1. RbZnInCl6 (space group P312), in the CsZnInCl6 lattice: DD-r2SCANH calculated bandgap 7.11 eV
2. Ti2ZrRuN4 (space group P-6m2), at 6 GPa: PET-MAD-S 1.6 (machine-learned potential) mean atomic volume 10.2 Å³ per atom
3. TeSe2 (space group P4_12_12): HSE12 calculated minimum direct band gap 1.773 eV, 50th-percentile optical transition energy 3.171 eV
4. potarite (PdHg) (space group P4/mmm), +4.5% shear strain between [100] and [001]: DFT (PBEsol) density of states N(E) averaged over approximately EF ± 0.2 eV 0.267 states/eV per atom, mean magnitude of the group velocity on the Fermi surface 9.919 10⁵ m/s, E_strained − E_unstrained 8.243 meV per atom, τ_shear 3.233 GPa